ordered AlP0.6As0.4 (space group Imm2, #44); PBE0+D4; calculated minimum vertical band gap 2.707 eV